At the HISS level, HfNiAuAl (P-3m1) shows a calculated band gap Eg of 0.0 eV.
According to HSE12s, LaAu₂ (Imma) has a calculated band gap Eg of 0.0 eV.
According to HISS, the (101) surface of Nb₂Rh (I4/mcm) (8.0 Å film) has a calculated band gap Eg of 0.0 eV.
According to WC, the (11-20) surface of LiBaP (P6₃/mmc) (9.0 Å film) has a calculated band gap Eg of 0.8 eV.